DFT results

With r2SCAN+D3(BJ), we obtain for a freestanding sheet of ReMo2S4Se2 in Cm, No. 8 (2-layer-thick film) an average nearest-neighbor distance of 2.412 Å, a thickness excluding van der Waals radii of 9.510 Å and an average layer spacing d_avg of 6.244 Å. With r2SCAN meta-GGA, we obtain for Cu4Ni3Co (11-20) in R3m, No. 160 (3.7 Å thin film) an average nearest-neighbor distance of 2.368 Å, a slab thickness between the outermost nuclei of 2.443 Å and a shortest nearest-neighbor distance of 2.144 Å. Calculations on a (11-20) film of HfZrBiSb (about 10 Å thick, with Sn for the outermost Bi) with DFT (PBEsol) yield an average nearest-neighbor distance of 2.815 Å, a thickness excluding van der Waals radii of 8.792 Å and a distance from a substituent to the closest unsubstituted atom of the slab of 2.859 Å. With r2SCAN meta-GGA, we obtain for the (0001) surface of Cr2Mn in P-3m1 (12.2 Å film) (remark: doubtful) an average nearest-neighbor distance of 2.320 Å, a slab thickness between the outermost nuclei of 10.94 Å and a shortest nearest-neighbor distance of 2.205 Å.